When a Rh_Zr center in monoclinic ordered Zr₀.₅Ti₀.₅Se₂ in P2/m (site fraction 1/4) is calculated with HSE06+D3(BJ) (remark: doubtful: it includes the strain energy of another functional's geometry), the energy of substitution is 3.2 eV.
When Rh substituting for Ti in TiAu2 in I4/mmm (1 in 9) is calculated with MS0 (remark: doubtful: it includes the strain energy of another functional's geometry), the energy of substitution is 2.4 eV.
We ran r2SCAN on a Sb_Si center (site 2 of 2) in tetragonal MgHgSi₂As₄ in I4̄ (site fraction 1/16) (remark: doubtful: the k-mesh, or the interpolation on it, may be too coarse) and found that its energy of substitution is 1.5 eV.
When a Mo_Al center (6-fold site) in δ-Al₃Ni₂ (site fraction 1/18) is calculated with mBEEF (remark: doubtful: it includes the strain energy of another functional's geometry), the energy of substitution is 3.0 eV.
We ran vdW-DF-cx on a Sc_Mn center in L21 MnRu₂Sb (site fraction 1/8) (remark: doubtful: it includes the strain energy of another functional's geometry) and found that its energy of substitution is -2.2 eV.
When a Pd_Cu center (site 4 of 4) in hexagonal Cu₁₁Al in P6̄2m (site fraction 1/33) is calculated with SevenNet-l3i5 (machine-learned potential), the energy of substitution is -0.3 eV.
We ran LDA on Cu substituting for Ge (site 2 of 2) in Ge3N4 in P31c (1 in 12) (remark: doubtful: it includes the strain energy of another functional's geometry) and found that its energy of substitution is 5.1 eV.
When an Au_Bi center in rhombohedral Mg₃Rh₃Bi in R3̄m (site fraction 1/4) is calculated with HSE06, the energy of substitution is -0.2 eV.
We ran r2SCAN on Hf substituting for Ti (site 1 of 2) in Ti6NbMoC4 in R3m (1 in 12) and found that its energy of substitution is 0.1 eV.
When an In_Cr center in cubic Ba₂ZrCrO₆ in Fm3̄m (site fraction 1/4) is calculated with r2SCAN+rVV10, the energy of substitution is 2.4 eV.
We ran HSE06 on a Bi_Sn center in tetragonal strontium orthostannate (Sr₂SnO₄) in P4₂/ncm (site fraction 1/4) and found that its energy of substitution is 3.5 eV.
When Zr substituting for W in WMoGe2Si2 in Amm2 (1 in 6) is calculated with MACE-MPA-0 (machine-learned potential), the energy of substitution is -0.4 eV.